Si [Fd-3m], Mg on Si's site at the 90° Shockley partial, Burgers vector 1/6⟨112⟩, line along ⟨110⟩, glide plane (111), core structure: glide set, with the double-period reconstruction, one defect per 15.4 Å of line; dielectric-dependent r2SCAN hybrid on r2SCAN geometries (remark: the same calculation in r2SCAN missed its lab check); binding energy to the dislocation (positive if they attract, Fermi level at mid-gap, charge 0 at the core and -1 in the bulk) 1.13 eV